Computed values

DFT (r2SCAN) run on BaAu6Ge in R-3m, (11-20) face, t_film = 10.2 Å finished: mean distance to the closest neighbouring atom = 2.647 Å, film thickness (nucleus to nucleus) = 9.276 Å, shortest interatomic distance d_min = 2.488 Å
r2SCAN+SOC run on ScPtPdIn in F-43m, (110) surface, 9.2 Å film (remark: doubtful) finished: DOS near EF (about ±0.2 eV) = 0.460 states/eV per atom
DFT (PBEsol) run on YScAuAg, (110) film, about 10 Å thick, with Zn for the outermost Ag finished: electron work function = 3.56 eV
rev-vdW-DF2 run on AlSiTe in C2/m finished: arithmetic mean of the Voigt and Reuss shear moduli = 22.01 GPa, aggregate Young's modulus Y (VRH) = 54.00 GPa, VRH Poisson's ratio = 0.227
GFN1-xTB (tight binding) run on Pd16AgAu in C2/m finished: enthalpy of mixing ΔH_mix from the I4/mmm end members Pd8Au and Pd8Ag = -0.340 meV per atom
DFT (PBEsol) run on La2AsTe in R3m, I substituting for Te, 1 in 13 finished: energy of substitution = 0.14 eV
DFT (PBEsol) run on Ca2Mg2Ag3Au5In4 in Cm finished: volume = 19.8 A^3/atom
DFT-LDA run on TiRuAl2 in F-43m, neutral vacant Al site (next to 4 Al and 4 Ti), supercell size: 32 atoms finished: calculated largest eigenvalue gap in the neighborhood of the Fermi level = 0.474 eV, calculated gap between the highest occupied and lowest unoccupied levels = 0.000 eV
DFT (PBEsol) run on ordered Cs1.5Rb1.5Bi in P3m1 finished: ΔHf = -0.37 eV per atom
DFT (r2SCAN) run on ZrPtSi in Pnma finished: ΔHf = -1.24 eV per atom
DFT (PBEsol) run on Pd3AuSn, slab model of the (001) surface, roughly 9 angstroms thick, using the ordered phase's crystallographic axes finished: calculated VBM–CBM gap = 0.00 eV
hybrid DFT (HSE06) run on μ-Ta6Co7, (10-11) face, t_film = 8.2 Å finished: calculated VBM–CBM gap = 0.00 eV
GW (G₀W₀@r2SCAN) run on SrS3 in P-421m finished: calculated direct band gap = 3.018 eV
DFT-LDA run on SrYAgSe3 in P2_1/m, neutral vacant Sr site, 24-atom supercell, referenced to the pure elements (remark: doubtful: it includes the strain energy of another functional's geometry) finished: formation enthalpy = 5.82 eV
DFT (PBEsol) run on CrZrCN in R3m, (11-20) face, t_film = 6.3 Å (remark: not the ground state) finished: calculated VBM–CBM gap = 0.00 eV
HISS run on Rb2PdH4 in P42/mnm, (100) surface, 11.6 Å film finished: conduction band minimum below the vacuum level = 1.05 eV